When a neutral Zn vacancy defect (Vac_Zn) (site 1 of 5) in Ca2NiZn7 in P-4m2 (supercell of 30 atoms) is calculated with r²SCAN, the density of electronic states g(E) within roughly 0.4 eV on either side of the Fermi level is 0.426 states/eV per atom. We ran HISS on Mg2FeGa3 in P6_3/mmc and found that its density of electronic states g(E) within roughly 0.4 eV on either side of the Fermi level is 0.223 states/eV per atom, its spin polarization near the Fermi level is -10.06 % and its largest single-site spin moment (m_max) is 2.774 μB. When V2WSi6 in C222 is calculated with GGA-PBEsol, the density of electronic states g(E) within roughly 0.4 eV on either side of the Fermi level is 0.417 states/eV per atom. We ran HSEsol on a neutral Zr interstitial in Hf2ZrRh in P4/mmm (32-atom cell) and found that its density of electronic states g(E) within roughly 0.4 eV on either side of the Fermi level is 0.728 states/eV per atom. We ran AM05 on a neutral Ba vacancy in Ba2CaTaO6 in C2/m (30-atom cell) and found that its density of electronic states g(E) within roughly 0.4 eV on either side of the Fermi level is 0.910 states/eV per atom. When GaGe2Sb in I-42d is calculated with GGA-PBEsol, the density of electronic states g(E) within roughly 0.4 eV on either side of the Fermi level is 0.085 states/eV per atom. We ran HISS on In substituting for Cr in C15 NbCr2 in Fd-3m (1 in 16) and found that its density of electronic states g(E) within roughly 0.4 eV on either side of the Fermi level is 0.482 states/eV per atom. When an I-on-Te substitution (I_Te) (4-fold site) in Hf3PTe3 in P2_1/m (1 out of 12) is calculated with HSE, the density of electronic states g(E) within roughly 0.4 eV on either side of the Fermi level is 0.274 states/eV per atom. When a neutral Pb vacancy defect (Vac_Pb) in CaRuPb2O6 in P2_1/c (supercell of 40 atoms) is calculated with HSE, the density of electronic states g(E) within roughly 0.4 eV on either side of the Fermi level is 0.084 states/eV per atom, the spin polarization near the Fermi level is 77.17 %, the net μ_spin per cell is 6 μB and the largest single-site spin moment (m_max) is 1.471 μB. When a Pb-on-Al substitution (Pb_Al) in HfTi2Al4 in I4/mmm (1 out of 16) is calculated with r²SCAN, the density of electronic states g(E) within roughly 0.4 eV on either side of the Fermi level is 0.640 states/eV per atom. We ran r²SCAN on Hf2Ta2CN3 in P-3m1 and found that its density of electronic states g(E) within roughly 0.4 eV on either side of the Fermi level is 0.298 states/eV per atom. When neutral O in an interstitial position (O_i) in Y2C electride (supercell of 36 atoms) is calculated with HSE, the density of electronic states g(E) within roughly 0.4 eV on either side of the Fermi level is 0.481 states/eV per atom.